First-principles data

Cd2Zn2S3Te (#160), under biaxial strain of -1% in the (0001) plane; DFT-LDA; energy relative to the unstrained structure 1.612 meV per atom; mean in-plane stress σ∥ (positive = tensile) -1.120 GPa
Ge5Si3 (R3m), -1.2% uniaxial strain along [11-20]; GGA-PBEsol; energy relative to the unstrained structure 1.395 meV per atom; σ (uniaxial, tension positive) -1.734 GPa
Cs2RbRhF6 (#148), applied [11-20]–[0001] shear of +1.5%; r²SCAN (remark: doubtful: this method may have relaxed the cell to another structure than the given one); energy relative to the unstrained structure 0.319 meV per atom; stress in shear 0.385 GPa
AlBNP (#26), under biaxial strain of +1% in the (001) plane; r²SCAN; energy relative to the unstrained structure 2.414 meV per atom; mean in-plane stress σ∥ (positive = tensile) 3.415 GPa